Calculated properties

Calculations on ordered Mg0.2Zn0.8Se0.6Te0.4 (Cm) with PET-MAD-S 1.6 (machine-learned potential) yield a lowest zone-center optical phonon frequency (negative if imaginary) of 51.88 1/cm.
With GGA-PBEsol, we obtain for In3P2As (Imm2) a lowest zone-center optical phonon frequency (negative if imaginary) of 55.59 1/cm.
With r²SCAN, we obtain for TiRhAg (C2/c) a lowest zone-center optical phonon frequency (negative if imaginary) of 70.68 1/cm.
Calculations on SrTiO3 (R-3) (+3% biaxial strain in the (10-10) plane, other dimensions held) with GGA-PBEsol yield a lowest zone-center optical phonon frequency (negative if imaginary) of 117.5 1/cm, a relative permittivity εr (electronic contribution, averaged over directions) of 4.604 and an isotropically averaged refractive index n(λ → ∞) of 2.146. As measured, unstrained SrTiO3 (Pm-3m) has a refractive index of 2.3853 (at 640 nm). As measured, unstrained SrTiO3 (perovskite, Pm-3m) has an electronic permittivity of 5.2.
Calculations on Nb2MoO8 (P1) (+1.6% biaxial strain in the (001) plane) with r²SCAN yield a lowest zone-center optical phonon frequency (negative if imaginary) of 62.92 1/cm, a relative permittivity εr (electronic contribution, averaged over directions) of 4.669 and an isotropically averaged refractive index n(λ → ∞) of 2.161.
Calculations on Ba2GeO4 (I4/mmm) (+2% uniaxial strain along [001], other dimensions held) with r²SCAN yield a lowest zone-center optical phonon frequency (negative if imaginary) of 100.5 1/cm.
Calculations on cinnabar CdTe (P3121) (+1.2% biaxial strain in the (10-10) plane) with r²SCAN yield a lowest zone-center optical phonon frequency (negative if imaginary) of 19.87 1/cm.
With PET-OMat-S (machine-learned potential), we obtain for Co3Ni (Pm-3m) (at 3 GPa) a lowest zone-center optical phonon frequency (negative if imaginary) of 183.9 1/cm.
With HSE06+D3, we obtain for TeAsCl (P6_3mc) (+2.4% uniaxial strain along [1-100], other dimensions held) a lowest zone-center optical phonon frequency (negative if imaginary) of 18.14 1/cm.
With r²SCAN, we obtain for KN3 (R-3m) (+6.75% shear strain between [1-100] and [11-20]) a lowest zone-center optical phonon frequency (negative if imaginary) of 121.2 1/cm, a relative permittivity εr (electronic contribution, averaged over directions) of 2.143 and an isotropically averaged refractive index n(λ → ∞) of 1.464. When unstrained KN3 (I4/mcm) is measured, the electronic permittivity is 2.3.
Calculations on HgB2C8N8 (P-3m1) (-3% biaxial strain in the (0001) plane) with rVV10 yield a lowest zone-center optical phonon frequency (negative if imaginary) of -47.46 1/cm.
Calculations on TaTiNbAu (P4mm) with GGA-PBEsol yield a lowest zone-center optical phonon frequency (negative if imaginary) of 100.3 1/cm.
With GGA-PBEsol, we obtain for BaCu2SiS4 (I-42m) a lowest zone-center optical phonon frequency (negative if imaginary) of 57.37 1/cm.
With MACE-MPA-0 (machine-learned potential), we obtain for HfNb2N (P4/nmm) a lowest zone-center optical phonon frequency (negative if imaginary) of 56.21 1/cm.
With r²SCAN, we obtain for Na2Pd3O4 (Immm) (+2% uniaxial strain along [001], other dimensions held) a lowest zone-center optical phonon frequency (negative if imaginary) of 73.84 1/cm.
Calculations on BaSnBiTaO6 (Cm) with GGA-PBEsol yield a lowest zone-center optical phonon frequency (negative if imaginary) of 65.17 1/cm, a relative permittivity εr (electronic contribution, averaged over directions) of 5.864 and an isotropically averaged refractive index n(λ → ∞) of 2.422.
Calculations on Rb2ZrF4Cl2 (C2/m) with GGA-PBEsol yield a lowest zone-center optical phonon frequency (negative if imaginary) of 31.86 1/cm, a relative permittivity εr (electronic contribution, averaged over directions) of 2.447 and an isotropically averaged refractive index n(λ → ∞) of 1.564.
Calculations on ordered Ga0.75Al0.25P0.75Sb0.25 (Cm) with SevenNet-l3i5 (machine-learned potential) yield a lowest zone-center optical phonon frequency (negative if imaginary) of 67.93 1/cm.
With MEAM (force field), we obtain for CrNi5 (P4/mmm) a lowest zone-center optical phonon frequency (negative if imaginary) of 106.4 1/cm.
Calculations on Nb5Mo (Cmmm) with GGA-PBEsol yield a lowest zone-center optical phonon frequency (negative if imaginary) of 120.8 1/cm.
With MACE-MPA-0 (machine-learned potential), we obtain for Fe2Co (Cmmm) a lowest zone-center optical phonon frequency (negative if imaginary) of 143.8 1/cm.
Calculations on MoCl6 (P-31m) with optB86b-vdW yield a lowest zone-center optical phonon frequency (negative if imaginary) of 73.64 1/cm.
Calculations on TeSe3O8 (Ama2) (-2% uniaxial strain along [010]) with rVV10 yield a lowest zone-center optical phonon frequency (negative if imaginary) of -30.78 1/cm.
With SevenNet-l3i5 (machine-learned potential), we obtain for CuAu2 (C2/m) a lowest zone-center optical phonon frequency (negative if imaginary) of 47.41 1/cm.